Computed values

KNaTiF6 (space group P312), +2% biaxial strain in the (10-10) plane by G0W0+BSE => binding energy of the lowest direct exciton 4.280 eV, energy of the lowest bright exciton 6.742 eV, refractive index at 589 nm with excitons 1.422